Computed values

cubic La₂O₃ (space group Ia-3), Sb dopant on a La site, site 8a, first coordination shell 6 × O, average site–O distance 2.45 Å / DD-RSH-CAM / nearest-neighbour distance dNN of Sb (neighbour: O), charge +2 2.03 Å / distance of the Sb atom from the lattice site, charge +2 0.00 Å / nearest-neighbour distance dNN of Sb (neighbour: O), charge 0 1.98 Å / distance of the Sb atom from the lattice site, charge 0 0.44 Å / nearest-neighbour distance dNN of Sb (neighbour: O), charge -2 2.27 Å / distance of the Sb atom from the lattice site, charge -2 0.94 Å
Mo (space group Im-3m), random substitution of molybdenum by chromium, 6.0 per 100 host sites, ferromagnetic initial configuration / PBEsol / ρ 10.3 g/cm^3 / ΔV/V0 vs. the defect-free crystal with equal site count (uncertainty ≥ 0.5 percentage points) -1.4 %
diamond-cubic Ge (space group Fd-3m), Al–F complex (Al(Ge)–Fᵢ), at the measured lattice, charge -2, C3v symmetry, local vibrational mode: the highest of 2, mainly a stretch of Al-F / HSE06 / harmonic mode frequency ω (64-site supercell, Brillouin zone sampled at one point) 523 cm-1
CH₃CHOH(ads) on Ru(0001) at a preadsorbed hfac coverage of 1.3 nm⁻², 1.59 nm² cell, hfac: hexafluoroacetylacetonate / rev-vdW-DF2 / net charge of the adsorbed species by Bader analysis -0.12 e / Δφ on adsorption -0.29 eV / wavenumber of the stiffest harmonic adsorbate mode 3253 cm-1
germanium at the coincidence-lattice interface of ruthenium (0001) with the nitrogen-terminated (111) face of TiN, A = 1.01 nm² per solute, coincidence lattice of 16:13 surface meshes, azimuthal rotation 13.9°, TiN strained by 0.3% and 0.3% / r²SCAN (remark: not checked against measurements; an idealized interface, with no sites tried inside the TiN) / surface segregation energy E_seg^surf relative to substitution in bulk Ru, solute on the TiN fracture surface (negative if bound) -1.58 eV
ZnSe (space group F-43m), stretched along [111], otherwise unconstrained / r²SCAN / interatomic distance of the most elongated Zn-Se neighbor pair at 0% strain in tension 2.454 Å / interatomic distance of the most elongated Zn-Se neighbor pair at 1% strain in tension 2.466 Å / interatomic distance of the most elongated Zn-Se neighbor pair at 2.5% strain in tension 2.484 Å / interatomic distance of the most elongated Zn-Se neighbor pair at 5% strain in tension 2.522 Å / interatomic distance of the most elongated Zn-Se neighbor pair at 7.5% strain in tension 2.567 Å / interatomic distance of the most elongated Zn-Se neighbor pair at 10% strain in tension 2.624 Å
unfunctionalized (10-10) face of ZnO in the wurtzite structure, C atom (in C5H7O2; bonded to H and 2 C) of reacted acetylacetone (enol) (split into C5H7O2 (on Zn) and H (on O)), 0.75 nm⁻² coverage / r2SCAN+rVV10 (remark: other products may be lower) / bonded C–H distance 1.08 Å / length of the C–C bond 1.40 Å / height above the topmost non-hydrogen atom of the adsorbate-free surface 3.0 Å
monoclinic Ga₂O₃, F–Zn complex (F(O)–Zn(Ga)), charge +1, spin 1/2, on the Ga site with 4 O at a mean 1.84 Å and the O site with 3 Ga at a mean 1.91 Å, about C1 symmetry, nucleus: Ga with 6 O at 1.92 to 2.07 Å, 2.03 Å from the atom with the most spin / DD-PBE0 on HSE06 geometries / spin-up minus spin-down electron count in the atom's Voronoi cell -0.005 electrons
CuAu-type In₀.₅Ga₀.₅As, Si–H complex (Si(In)–Hᵢ), 0 charge state, (001) monolayer superlattice of In and Ga planes approximating the largely random alloy / r²SCAN / 3-atom average of the As net atomic charge (Bader) at 2.5 Å from the defect center -0.75 e / Bader charge of one In atom 3.1 Å from the defect center 0.73 e / 2-atom average of the Ga net atomic charge (Bader) at 3.1 Å from the defect center 0.69 e / Bader charge of one As atom 3.6 Å from the defect center -0.69 e / average Bader charge of 2 As atoms 3.7 Å from the defect center (lower-valued of 2 types at that distance) -0.69 e / q_Bader(As) for one atom 3.7 Å from the defect center (higher of 2 distinct values at this distance) -0.63 e
MeOH adsorbed on bare Nb(110), coverage 0.81 per nm², intact / r2SCAN+rVV10 (remark: at best metastable, as a reacted form is lower in r2SCAN+rVV10) / closest bonding distance of adsorbate O to surface Nb 2.41 Å / largest C-O bond length change upon adsorption 0.042 Å / largest O-H bond length change upon adsorption 0.017 Å / largest C-H bond length change upon adsorption -0.006 Å
t-phase HfO₂ (P42/nmc) with 6.25 cation % La filled layer by layer into adjacent cation planes stacked along [010] of the polar phase and compensating vacancies at 1.56% of the O positions, Hf₃₀La₂O₆₃ periodic cell, no epitaxial constraint, relaxed lattice / r2SCAN+rVV10 (remark: the tetragonal cell is distorted, and is tetragonal only on average) / mass density 10.223 g/cm^3 / effective polar-mode frequency 242 cm-1
non-crystalline Ga-Zn oxide of metal composition Ga:Zn = 5:1, Ga atom (bonded to 4 O at 1.83 to 1.87 Å) (the 3rd highest in coupling of 3 such), quenched, defect-free, sample ID 4 / LAK on r2SCAN geometries (remark: such values missed their lab check; a learned potential made the glass) / C_Q (e²qQ/h) of ⁷¹Ga -17.0 MHz
amorphous In-Ga-Zn oxide (In:Ga:Zn = 1:3:2), Ga atom (bonded to 5 O at 1.86 to 2.00 Å), defect-free, quenched sample 6 / r2SCAN with semicore states (remark: such values missed their lab check; a learned potential made the glass) / C_Q (e²qQ/h) of ⁷¹Ga -13.7 MHz
S segregant at the Σ11 (113)[1-10] STGB in fcc Au, areal solute density 1/0.71 nm⁻² / r²SCAN (remark: only its sign was checked against measurements) / Rice-Wang change in work of separation per solute atom, solute left in its as-cleaved position (negative if embrittling) -1.44 eV / change in the Griffith work of interfacial separation due to the solute (solute left at the site where cleavage finds it) -0.33 J m⁻²
AlOs (space group Pm-3m), suspended 0.48 nm diameter [100]-oriented nanowire, 4-atom Al₂Os₂ repeat unit / r²SCAN (remark: this method missed its lab check on elements' work functions) / electron work function 4.14 eV
the reaction O2* → 2 O* on Rh(211) precovered with 2.8 CH2CHCH2 per nm², 1.07 nm² cell / harmonic transition-state theory on rev-vdW-DF2 (remark: this method missed its lab check on clean surfaces' barriers; the layer rearranges into a higher form than its reference, and a lower one may exist) / log10 of the reverse reaction rate per site in s⁻¹ at unit coverages and 300 °C -7.1